r²SCAN predicts that Be2GeSiN4 (I-4) has an elastic constant C16 of -1.5 GPa. r2SCAN+rVV10 and r2SCAN predicts that TaIrSe4 (Cm) has an elastic constant C46 of -10.4 GPa. r2SCAN+rVV10 and r2SCAN predicts that AgGaSnSe4 (I-4) has an elastic constant C11 of 47.6 GPa, an elastic constant C12 of 21.5 GPa, an elastic constant C13 of 30.9 GPa, an elastic constant C33 of 50.5 GPa, an elastic constant C44 of 25.2 GPa and an elastic constant C66 of 21.8 GPa. r2SCAN and HSE06 gives Cu2MnSiSe4 (Pmn21) an elastic constant C11 of 103 GPa, an elastic constant C12 of 51.6 GPa, an elastic constant C13 of 45.0 GPa, an elastic constant C22 of 97.7 GPa, an elastic constant C23 of 44.0 GPa and an elastic constant C33 of 122 GPa. r²SCAN predicts that KCu2NbS4 (Ama2) has an elastic constant C11 of 41.7 GPa, an elastic constant C12 of 12.8 GPa, an elastic constant C13 of 10.0 GPa, an elastic constant C22 of 33.2 GPa, an elastic constant C23 of 11.2 GPa and an elastic constant C33 of 91.6 GPa. r2SCAN+rVV10 and r2SCAN gives K3BiS3 (P213) an elastic constant C11 of 37.5 GPa, an elastic constant C12 of 9.9 GPa and an elastic constant C44 of 9.9 GPa. r²SCAN predicts that BaLaAlO4 (P212121) has an elastic constant C11 of 202 GPa, an elastic constant C12 of 60.5 GPa, an elastic constant C13 of 71.7 GPa, an elastic constant C22 of 193 GPa, an elastic constant C23 of 80.4 GPa and an elastic constant C33 of 198 GPa. r2SCAN+rVV10 and r2SCAN predicts that sulvanite Cu3NbTe4 (P-43m) has an elastic constant C11 of 71.6 GPa, an elastic constant C12 of 21.3 GPa and an elastic constant C44 of 25.1 GPa. r2SCAN+U and HSE06 predicts that brownmillerite-type Ca2Cr2O5 has an elastic constant C44 of 84.0 GPa, an elastic constant C55 of 49.3 GPa and an elastic constant C66 of 59.6 GPa. r2SCAN+rVV10 and r2SCAN predicts that HgCd2Te3 (Cmc21) has an elastic constant C11 of 60.5 GPa, an elastic constant C12 of 36.5 GPa, an elastic constant C13 of 29.3 GPa, an elastic constant C22 of 60.6 GPa, an elastic constant C23 of 29.4 GPa and an elastic constant C33 of 73.0 GPa. r²SCAN gives BaH2TeO2F4 (Pmn21) an elastic constant C44 of 8.8 GPa, an elastic constant C55 of 16.5 GPa and an elastic constant C66 of 12.9 GPa. r²SCAN predicts that InP3O9 (Cc) has an elastic constant C44 of 36.8 GPa, an elastic constant C55 of 31.7 GPa, an elastic constant C66 of 47.3 GPa, an elastic constant C15 of -14.6 GPa, an elastic constant C25 of -4.8 GPa and an elastic constant C35 of -5.4 GPa. r2SCAN+rVV10 and r2SCAN predicts that Na4SnSe4 (P-421c) has an elastic constant C11 of 41.1 GPa, an elastic constant C12 of 11.1 GPa, an elastic constant C13 of 17.3 GPa, an elastic constant C33 of 53.5 GPa, an elastic constant C44 of 5.9 GPa and an elastic constant C66 of 11.6 GPa. r²SCAN predicts that luzonite-type In0.25Ga0.75N has an elastic constant C11 of 251 GPa, an elastic constant C12 of 144 GPa and an elastic constant C44 of 131 GPa. r²SCAN gives CuAlSiSe4 (I-4) an elastic constant C11 of 69.1 GPa, an elastic constant C12 of 23.0 GPa, an elastic constant C13 of 40.4 GPa, an elastic constant C33 of 72.1 GPa, an elastic constant C44 of 40.5 GPa and an elastic constant C66 of 29.6 GPa. r²SCAN predicts that KB21H18 (C2) has an elastic constant C44 of 3.2 GPa, an elastic constant C55 of 2.9 GPa, an elastic constant C66 of 5.2 GPa, an elastic constant C15 of 0.3 GPa, an elastic constant C25 of 0.8 GPa and an elastic constant C35 of 2.4 GPa. r2SCAN+rVV10 and r2SCAN predicts that ordered Mg0.5Hg0.5Se (Pna21) has an elastic constant C11 of 71.5 GPa, an elastic constant C12 of 44.1 GPa, an elastic constant C13 of 37.8 GPa, an elastic constant C22 of 70.1 GPa, an elastic constant C23 of 37.4 GPa and an elastic constant C33 of 83.7 GPa. r2SCAN+rVV10 and r2SCAN predicts that Mg2Cd2Te3Se (C2) has an elastic constant C44 of 19.7 GPa, an elastic constant C55 of 12.2 GPa, an elastic constant C66 of 19.9 GPa, an elastic constant C15 of -5.8 GPa, an elastic constant C25 of -0.1 GPa and an elastic constant C35 of 5.5 GPa. r2SCAN+rVV10 and r2SCAN predicts that AsS2 (P21) has an elastic constant C44 of 11.8 GPa, an elastic constant C55 of 17.7 GPa, an elastic constant C66 of 7.1 GPa, an elastic constant C15 of -4.0 GPa, an elastic constant C25 of -1.0 GPa and an elastic constant C35 of 7.2 GPa. r²SCAN gives ordered Mg0.5Hg0.5S (Pna21) an elastic constant C11 of 83.6 GPa, an elastic constant C12 of 49.3 GPa, an elastic constant C13 of 42.9 GPa, an elastic constant C22 of 81.7 GPa, an elastic constant C23 of 42.6 GPa and an elastic constant C33 of 96.0 GPa. r²SCAN predicts that tin niobate (SnNb2O6) (R3m) has an elastic constant C11 of 173 GPa, an elastic constant C12 of 75.0 GPa, an elastic constant C13 of -1.4 GPa, an elastic constant C33 of 125 GPa, an elastic constant C44 of 31.7 GPa and an elastic constant C14 of -0.3 GPa. r²SCAN gives potassium bromate (KBrO3) (R3m) an elastic constant C11 of 49.3 GPa, an elastic constant C12 of 14.7 GPa, an elastic constant C13 of 15.5 GPa, an elastic constant C33 of 23.7 GPa, an elastic constant C44 of 17.8 GPa and an elastic constant C14 of 0.3 GPa. r²SCAN predicts that half-Heusler NbCoGe has an elastic constant C11 of 341 GPa, an elastic constant C12 of 122 GPa and an elastic constant C44 of 107 GPa. r²SCAN predicts that Sr3CaSn4O12 (Pm) has an elastic constant C46 of -1.0 GPa. r²SCAN predicts that CuGaTeS (Cc) has an elastic constant C11 of 116 GPa, an elastic constant C12 of 31.3 GPa, an elastic constant C13 of 54.6 GPa, an elastic constant C22 of 115 GPa, an elastic constant C23 of 54.6 GPa and an elastic constant C33 of 95.7 GPa. r2SCAN and PBEsol+U gives PdPt2F9 (C2) an elastic constant C46 of -8.6 GPa. r2SCAN and PBEsol+U gives Zn2MnSe3 (Cc) an elastic constant C44 of 20.6 GPa, an elastic constant C55 of 20.6 GPa, an elastic constant C66 of 26.3 GPa, an elastic constant C15 of 8.7 GPa, an elastic constant C25 of -7.9 GPa and an elastic constant C35 of 0.2 GPa. r²SCAN predicts that CuCdGaS3 (Cm) has an elastic constant C11 of 125 GPa, an elastic constant C12 of 43.7 GPa, an elastic constant C13 of 57.3 GPa, an elastic constant C22 of 117 GPa, an elastic constant C23 of 56.7 GPa and an elastic constant C33 of 114 GPa. r²SCAN predicts that NaAlP2S6 (Fdd2) has an elastic constant C11 of 21.4 GPa, an elastic constant C12 of 14.5 GPa, an elastic constant C13 of 12.5 GPa, an elastic constant C22 of 36.9 GPa, an elastic constant C23 of 18.7 GPa and an elastic constant C33 of 82.6 GPa. r²SCAN predicts that KCd(NO2)3 (R3) has an elastic constant C11 of 51.4 GPa, an elastic constant C12 of 27.5 GPa, an elastic constant C13 of 28.8 GPa, an elastic constant C33 of 45.0 GPa, an elastic constant C44 of 20.0 GPa and an elastic constant C14 of 7.4 GPa. r2SCAN and PBEsol+U predicts that Cu2MnHfS4 (I-42m) has an elastic constant C11 of 92.0 GPa, an elastic constant C12 of 68.8 GPa, an elastic constant C13 of 64.6 GPa, an elastic constant C33 of 94.1 GPa, an elastic constant C44 of 21.3 GPa and an elastic constant C66 of 30.5 GPa. r2SCAN+rVV10 and r2SCAN predicts that InPSe2S2 (C2) has an elastic constant C46 of -1.0 GPa.